First-principles data

DFT-r2SCAN gives rhombohedral BaPdAg2 (11-20) in R-3m, No. 166 (6.9 Å film) a mean nearest-neighbour (NN) spacing of 2.851 Å, a slab thickness d between the centres of the outermost atoms of 4.821 Å and a shortest nearest-neighbor distance of 2.693 Å.
DFT-HSE06 predicts that monoclinic BaTiO3 (001) in P21/m, No. 11 (12.6 Å film) has a mean nearest-neighbour (NN) spacing of 1.977 Å, a slab thickness d between the centres of the outermost atoms of 10.49 Å and a shortest nearest-neighbor distance of 1.711 Å.
DFT-r2SCAN gives orthorhombic Sr2Rh3Sb4 (001) in Fmmm, No. 69 (6.6 Å film) a mean nearest-neighbour (NN) spacing of 2.836 Å, a slab thickness d between the centres of the outermost atoms of 3.980 Å and a shortest nearest-neighbor distance of 2.648 Å.
HSE06+D3 predicts that a 2D slab of rhombohedral SnS2 in R-3m, No. 166 (1 layer) has a mean nearest-neighbour (NN) spacing of 2.559 Å, a vertical height h between the lowest and highest atoms of 2.908 Å and a unit cell dimension a of 3.647 Å.
DFT-r2SCAN predicts that orthorhombic Ba2PtAuAl4 (010) in Amm2, No. 38 (4.3 Å film) has a mean nearest-neighbour (NN) spacing of 2.622 Å, a slab thickness d between the centres of the outermost atoms of 5.837 Å and a shortest nearest-neighbor distance of 2.454 Å.
r²SCAN+D3(BJ) predicts that a sheet of Nb3WSe8 in Cm (1 layer) has a mean nearest-neighbour (NN) spacing of 2.570 Å, a vertical height h between the lowest and highest atoms of 3.364 Å, a unit cell dimension a of 3.424 Å and a b lattice parameter of 11.88 Å.
DFT-PBEsol gives a (10-11) slab of MgSnP (about 8 Å thick (on the ordered crystal's own axes), with Pb for the outermost Sn) a mean nearest-neighbour (NN) spacing of 2.492 Å, a vertical height h between the lowest and highest atoms of 6.989 Å and a separation between a replacement atom and the closest atom in the rest of the thin film of 2.552 Å.
DFT-r2SCAN gives orthorhombic TaNb2Mo3 (010) in Cmmm, No. 65 (9.2 Å film) a mean nearest-neighbour (NN) spacing of 2.720 Å, a slab thickness d between the centres of the outermost atoms of 6.980 Å and a shortest nearest-neighbor distance of 2.669 Å.
DFT-PBEsol predicts that tetragonal VIr2 (101) in I41/amd, No. 141 (11.2 Å film) has a mean nearest-neighbour (NN) spacing of 2.549 Å, a slab thickness d between the centres of the outermost atoms of 10.25 Å and a shortest nearest-neighbor distance of 2.427 Å.
DFT-r2SCAN gives monoclinic V5Pd7 (100) in C2/m, No. 12 (8.1 Å film) a mean nearest-neighbour (NN) spacing of 2.575 Å, a slab thickness d between the centres of the outermost atoms of 6.998 Å and a shortest nearest-neighbor distance of 2.484 Å.
DFT-HSE06 predicts that rhombohedral Pb4CdSTe4 (11-20) in R-3m, No. 166 (4.4 Å film) has a mean nearest-neighbour (NN) spacing of 2.879 Å, a slab thickness d between the centres of the outermost atoms of 2.637 Å and a shortest nearest-neighbor distance of 2.693 Å.
DFT-HSE06 predicts that orthorhombic IrSbS (010) in Pca21, No. 29 (6.0 Å film) has a mean nearest-neighbour (NN) spacing of 2.348 Å, a slab thickness d between the centres of the outermost atoms of 4.410 Å and a shortest nearest-neighbor distance of 2.257 Å.
DFT-PBEsol gives orthorhombic MnAl2 (010) in Fddd, No. 70 (3.9 Å film) a mean nearest-neighbour (NN) spacing of 2.475 Å, a slab thickness d between the centres of the outermost atoms of 3.363 Å and a shortest nearest-neighbor distance of 2.475 Å.
DFT-r2SCAN gives tetragonal Ti3GaC (100) in P4/mbm, No. 127 (5.8 Å film) a mean nearest-neighbour (NN) spacing of 2.154 Å, a slab thickness d between the centres of the outermost atoms of 4.973 Å and a shortest nearest-neighbor distance of 1.951 Å.
HSE06+D3 predicts that a 2D slab of triclinic ZrS2I2 in P-1, No. 2 (1 layer) has a mean nearest-neighbour (NN) spacing of 2.511 Å, a vertical height h between the lowest and highest atoms of 3.953 Å, a unit cell dimension a of 7.299 Å and a b lattice parameter of 12.37 Å.
r²SCAN+D3(BJ) gives a sheet of RhNi3Se8 in P-3m1 (1 layer) a mean nearest-neighbour (NN) spacing of 2.383 Å, a vertical height h between the lowest and highest atoms of 2.651 Å and a unit cell dimension a of 6.955 Å.